DFT results

ordered In$_{0.4}$Al$_{0.6}$As$_{0.4}$Sb$_{0.6}$ (R3m) by PET-OMat-S (machine-learned potential) (remark: without LO-TO splitting) -> highest optical phonon frequency at Γ 342 cm⁻¹
Al$_4$GeO$_8$ (C2/m) by r2SCAN meta-GGA -> ⟨ε$_∞$⟩ 3.028, directionally averaged long-wavelength refractive index 1.740